DFT results

[DFT-PBEsol] SnPbGe2 (space group Pmn2_1), (100) surface plane, 8.8 Å film (remark: doubtful): density of states within about 0.2 eV of the Fermi level = 0.159 states/eV per atom
[DFT-PBE] HfTiC2 (space group Pmmn), Mo substituting for Ti, 1 in 8: density of states within about 0.4 eV of the Fermi level = 0.226 states/eV per atom
[DFT-PBEsol] dicalcium nitride, (11-20)-oriented slab, about 9 Å thick, with Ba for the outermost Ca (remark: doubtful): distance from a replaced site to the nearest atom of the rest of the film = 2.400 Å
[PBE+D3(BJ)] Sn3S5Se (space group P3m1), neutral Se-on-S antisite defect (Se_S) (site 1 of 5), 36-atom cell: mean outward shift of the defect site's first shell of neighbours = 0.024 Å, largest shift of a host atom = 0.036 Å
[r²SCAN+D3(BJ)-ATM] ordered Bi2S1.5Te1.5 (space group P-1), neutral Bi vacancy (V_Bi) (site 1 of 2), 30-atom cell, from the pure elements (remark: doubtful: it includes the strain energy of another functional's geometry): formation energy = 2.20 eV
[DFT-PBE] PdAuSn8 (space group C2), neutral Sn vacancy (V_Sn) (site 1 of 2), 30-atom cell, from the pure elements: formation energy = 0.69 eV
[DFT-PBEsol] galena (lead sulfide), (110) surface plane, 6.3 Å film: surface energy = 0.66 J/m²
[DFT-PBEsol] HfZr2Se6, P-on-Se substitution (P_Se) in a sheet, 1 in 24: work function = 5.77 eV
[DFT (LDA)] ordered Ta0.5Nb0.5As0.5P0.5 (space group Imm2), (100) surface plane, 10.0 Å film: work function = 4.86 eV
[DFT-PBE] ordered Mo0.5W0.5O3 (space group P4mm): formation energy = -2.06 eV per atom
[DFT (LDA)] ordered Mg0.5Cd0.5I2 (space group C2/m), two-dimensional crystal, 4 layers: ionization energy = 6.53 eV
[DFT-PBE] BaFe2P2O8 (space group P-1), (100) surface, 8.1 Å film: surface energy = 0.39 J/m²
[DFT-PBEsol] aluminum thiophosphate (space group I-4), (100) surface plane, 11.1 Å film: surface energy = 0.37 J/m²
[DFT (LDA)] BiSb3Se6 (space group Cm), neutral interstitial O (O_i), 30-atom cell: calculated widest gap near the Fermi level = 0.216 eV, calculated gap between filled and empty levels = 0.216 eV
[DFT-r2SCAN] TiTaRu4Al2 (space group R-3m), (11-20) surface plane, 10.7 Å film: work function = 4.58 eV
[DFT-PBE] HfC, (001) film, about 12 Å thick, with Nb for the outermost Hf: work function = 3.73 eV
[revPBE] CoNiCu (space group Imm2), (010) surface, 8.8 Å film: magnetic moment = 0.79 μB per atom
[DFT-PBEsol] TaCo2 (space group Fd-3m): lattice constant a = 6.640 Å; vs lab value: a = 6.752 Å (C15)
[DFT (LDA)] ordered In0.25Al0.75N (space group P3m1): calculated widest gap near the Fermi level = 1.495 eV, calculated gap between filled and empty levels = 1.495 eV
[PET-OMat-S (machine-learned potential)] TiTaSiGe (space group Pmn2_1), (100) surface plane, 5.2 Å film: surface energy = 1.57 J/m²
[rev-vdW-DF2] 3R-molybdenum diselenide (space group R3m): electron effective mass = 0.57 electron masses; vs lab value: MoSe2 (P63/mmc): electron mass = 0.8 m_e (monolayer)
[DFT-PBE] ordered BiOCl0.75Br0.25 (space group Amm2), neutral Bi vacancy (V_Bi) (site 2 of 3), 24-atom cell: mean outward shift of the defect site's first shell of neighbours = 0.224 Å, largest shift of a host atom = 0.332 Å
[DFT-PBEsol] MgZn5O6 (space group P3m1), N-on-O substitution (N_O) (site 3 of 6), 5.56% N: net spin moment of the cell = 0.997 μB, largest spin moment on one atom = 0.412 μB
[rev-vdW-DF2] SiPBr (space group C2): lattice constant a = 7.577 Å, lattice constant b = 11.27 Å, lattice constant c = 4.884 Å, density = 2.893 g/cm³, mean distance to the nearest neighbour = 2.272 Å, mean distance from Si to its 2 nearest neighbours = 2.158 Å
[DFT-r2SCAN] ordered PtGe0.5Si0.5 (space group Pmma), (100) surface plane, 4.9 Å film: work function = 4.95 eV
[PBEsol+D3] ordered CaSn0.5Ge0.5 (space group Amm2): density of states within about 0.4 eV of the Fermi level = 0.461 states/eV per atom
[MEAM (force field)] MnFeNi (space group P3m1): volume = 11.7 Å³ per atom
[DFT-PBE] ScInN2 (space group P4/mmm), (110) surface, 4.6 Å film (remark: doubtful: the gap is so narrow that the bands may be crossed or inverted): calculated band gap = 0.05 eV
[DFT-PBEsol] CsRbSBr3I3 (space group R3m): volume = 35.4 Å³ per atom
[DFT-PBEsol] HfSn2N4 (space group P21/m) (remark: doubtful): hole mass (harmonic mean over directions) = 1.633 m_e
[DFT-HSE06] Li2SnN2 (space group P-3m1), (11-20) surface plane, 6.5 Å film: calculated band gap = 1.88 eV
[SevenNet-l3i5 (machine-learned potential)] Sn3S3Te2Se, two-dimensional crystal: formation energy = -0.27 eV per atom